First-principles data

compound & system & functional & minimum H-Co distance [angstrom] & minimum H-Si distance [angstrom] & q$_{Bader}$(H solute) [e] & change in grain boundary normal expansion with respect to the clean boundary [angstrom] \\
\hline
interstitial H at the Σ3 (112)[1-10] symmetric tilt grain boundary in fluorite CoSi2 & number of solute atoms per unit GB area = 0.96 nm⁻² & r²SCAN & 1.52 & 1.79 & -0.37 & 0.02 \\